DFT results

formula & symmetry & system & functional & result \\
\hline
cubic PtAu & Pm$\bar{3}$m, no. 221 & - & PBE & electronic DOS in a window of about ±0.2 eV centered on the Fermi energy 0.704 states/eV per atom; mean Fermi velocity ⟨v$_F$⟩ 4.570 10⁵ m/s \\
tetragonal RbGaCuN$_2$ & P$\bar{4}$m2, no. 115 & +1% uniaxial strain along [001] & PBE+D3(BJ)+SOC & electronic DOS in a window of about ±0.2 eV centered on the Fermi energy 0.787 states/eV per atom \\
Ru2B3 & P63/mmc & +1% biaxial strain in the (10-10) plane & r2SCAN & electronic DOS in a window of about ±0.2 eV centered on the Fermi energy 0.202 states/eV per atom; strain energy 3.986 meV atom⁻¹; mean biaxial stress (tension positive) 6.702 GPa \\
hexagonal Mg$_3$Au & P6$_3$/mmc, no. 194 & -1.6% biaxial strain in the (0001) plane & r2SCAN+D3(BJ) & electronic DOS in a window of about ±0.2 eV centered on the Fermi energy 0.277 states/eV per atom \\
hexagonal LaPd$_2$Ga$_3$ & P6/mmm, no. 191 & - & LAK & electronic DOS in a window of about ±0.2 eV centered on the Fermi energy 0.375 states/eV per atom \\
ZrHfSiGe & Pmm2 & - & BLYP & electronic DOS in a window of about ±0.2 eV centered on the Fermi energy 0.378 states/eV per atom \\
tetragonal AgAl$_3$ & P4/mmm, no. 123 & - & SCAN & electronic DOS in a window of about ±0.2 eV centered on the Fermi energy 0.306 states/eV per atom \\
cubic ScRh & Pm$\bar{3}$m, no. 221 & on the lattice of YRh & LDA & electronic DOS in a window of about ±0.2 eV centered on the Fermi energy 0.497 states/eV per atom; isotropic shear modulus μ (Hill approximation) 31.89 GPa; VRH-averaged elastic modulus E 82.56 GPa; c$_{11}$ 118.2 GPa; c$_{12}$ 41.28 GPa; c$_{44}$ 28.14 GPa \\